First-principles data

compound; symmetry; case; method; remark; result
YbH2O2Cl; P21/m; Hf substituting for Yb, 25% Hf; r2SCAN; doubtful; N(E) within ~0.4 eV of E_F 1.790 states/eV per atom
Hg7ZnAsTe7; Cm; middle pair; r2SCAN; doubtful: the reference from which the result counts may be unsound; defect pairing energy (negative when pairing is favourable) 0.128 eV
KScS2; R-3m; P substituting for S, 1 in 14; DD-RSH-CAM; -; "calculated gap between the highest occupied and lowest unoccupied levels 1.452 eV; net magnetic moment of the simulation cell (spin only) 1 μ_B; largest local spin magnetic moment μ_spin 0.513 μ_B"
Sn5Ge7; No. 143; germanium-site arsenic (As_Ge) (next to 1 Ge and 3 Sn), 1 of 21 replaced; HSE06; doubtful; ΔE_sub 0.14 eV
Cd5HgSe3Te3; P3m1; neutral Te vacancy (site 3 of 3), 36-atom cell, from the pure elements; HSE06; doubtful: two programs disagree under PBEsol; defect formation energy 2.92 eV
Zn4Te3Se; No. 166; -; rVV10; -; average electron effective mass 0.13 m₀
Sc4TeSe; No. 11; scandium-site molybdenum (Mo_Sc) (11-fold site), 1 of 16 replaced; LDA; -; N(E) within ~0.4 eV of E_F 0.936 states/eV per atom
Sn5Ge4Si7; No. 6; germanium-site aluminum (Al_Ge) (site 2 of 4), 12.5% Al substitution; HSE06; -; calculated gap between the highest occupied and lowest unoccupied levels 0.000 eV
Zr4NiSn; No. 124; tin-site lead (Pb_Sn), 1 of 4 replaced; PBEsol; -; ΔE_sub 0.93 eV
NaLiH2S2; No. 5; sulfur-site arsenic (As_S), 1 of 8 replaced; DD-RSH-CAM; doubtful; calculated largest gap near E_F 3.142 eV
La3Co2Sn7; P2/m; neutral Sn-on-Co antisite, 24-atom cell; PBEsol; -; N(E) within ~0.4 eV of E_F 0.492 states/eV per atom
HfNbSnS6; No. 149; freestanding sheet, 2-layer slab; LDA; -; calculated E_gap 0.00 eV
scandium orthovanadate (ScVO4); No. 15; scandium-site titanium (Ti_Sc), 1 of 4 replaced; r2SCAN; -; "net magnetic moment of the simulation cell (spin only) 0.998 μ_B; largest local spin magnetic moment μ_spin 0.925 μ_B"
TaMo2; No. 227; -; HSE06; -; N(E) within ~0.4 eV of E_F 0.702 states/eV per atom
manganese monogermanide (MnGe); No. 191; (10-10) facet, 7.2 Å thick layer; r2SCAN+rVV10; -; net spin moment 1.45 μB per atom
Cu4ZnCdGe2Se8; No. 38; -; MS2; doubtful: it includes the strain energy of another functional's geometry; mixing energy relative to Cu2ZnGeSe4 and Cu2CdGeSe4 in the Fmm2 structure 3.552 meV/atom